DFT results

Calculations on Be on Ga's site next to Zn on Ga's site in wurtzite GaN (P63mc) with r²SCAN yield a transition level above valence band (-1/-2) of 0.69 eV.